Calculated properties

| compound | system | theory | remark | E_ads (negative for exothermic adsorption) [eV] |
|---|---|---|---|---|
| bare GaSb(110) | reaction Sb2(g) → Sb2* (adsorption of a growth species), cell cross-section 1.58 nm² parallel to the surface | HSE06-D3(BJ)//r2SCAN+rVV10 | not checked against measurements | -2.43 |